Calculated properties

| crystal | symmetry | system | theory | remark | result |
|---|---|---|---|---|---|
| SrLa2Y | R-3m | - | r2SCAN meta-GGA | - | principal EFG component V_zz at the Sr site -6.60 ×10²¹ V/m²; η_Q(Sr) 0.00; unsigned quadrupole coupling constant (QCC) of Sr 48.7 MHz; highest Sr NQR frequency 8.12 MHz; principal EFG component V_zz at the La site -1.42 ×10²¹ V/m²; η_Q(La) 0.00 |
| Ca6Ge2N | P21/c | - | r2SCAN meta-GGA | - | calculated smallest direct gap 0.95 eV |
| La2CeCuS5 | Cmc21 | - | r2SCAN meta-GGA | - | principal EFG component V_zz at the Cu site 3.70 ×10²¹ V/m²; η_Q(Cu) 0.03; unsigned quadrupole coupling constant (QCC) of Cu 19.7 MHz; highest Cu NQR frequency 9.83 MHz |
| PdS2O7 | P21/c | at 300 K | r2SCAN meta-GGA | - | four-phonon percentage of the total scattering rate of heat-carrying phonons 8; coherences' conductivity κ_C as a percentage of total lattice thermal conductivity 11 |
| ordered Sn0.75Ge0.25O2 | Immm | Al on the Ge site (Al(Ge)) | DD-RSH-CAM | further charges may be stable | (+/0) CTL above the VBM 1.60 eV; (+/0) CTL below the CBM 2.60 eV |
| F2HNa | R-3m | T = 300 K | r2SCAN meta-GGA | - | phonon thermal conductivity along the a axis 7.3 W m-1 K-1; b-axis lattice thermal conductivity 7.3 W m-1 K-1; lattice thermal conductivity along the c axis 5.5 W m-1 K-1 |
| Fe3Hf2Mo | R-3m | - | r2SCAN + SOC | - | magnetocrystalline anisotropy K -1.23 MJ/m³; magnetic anisotropy energy (MAE) -0.24 meV per magnetic atom |
| AgBi2RuO8 | Cmmm | - | r2SCAN meta-GGA | - | rms displacement u_rms of Ru along [100] at T = 298 K 0.062 Å; b-axis RMS displacement of Ru at 298 K 0.071 Å; Ru c-axis RMS displacement at 298 K 0.057 Å; rms displacement u_rms of O along [100] at T = 298 K 0.101 Å; b-axis RMS displacement of O at 298 K 0.104 Å; O c-axis RMS displacement at 298 K 0.080 Å |
| Fe2La2Ni15 | R-3m | - | r2SCAN + SOC | - | lanthanum orbital moment m_orb for S ∥ c -0.012 Bohr magnetons; iron orbital moment m_orb for S ∥ c 0.049 Bohr magnetons; μ_orb of La (spins ∥ a) -0.011 Bohr magnetons; μ_orb of Fe (spins ∥ a) 0.054 Bohr magnetons |
| Ba2C2F3O6Y | Pbcn | La on the Ba site (La(Ba)) | r2SCAN with HSE06 band edges | - | zero-phonon line for hole capture in charge state -1 5.38 eV; relaxation energy for hole capture in charge state -1 1.96 eV; average phonon energy for hole capture in charge state -1 92 meV; classical activation barrier to radiationless hole capture at a centre of charge -1 1.49 eV; E_em (radiative h⁺ capture, initial charge -1) 3.42 eV; spectral width of the emission at T = 300 K (h⁺ capture, initial q = -1) 1.03 eV |
| InNZr4 | P2/m | - | r2SCAN meta-GGA | - | ε′(633 nm) -0.58 |
| AgAu2In3SrY2 | Amm2 | - | r2SCAN meta-GGA | - | principal EFG component V_zz at the Au site 26.1 ×10²¹ V/m²; η_Q(Au) 0.07; unsigned quadrupole coupling constant (QCC) of Au 345 MHz; highest Au NQR frequency 173 MHz |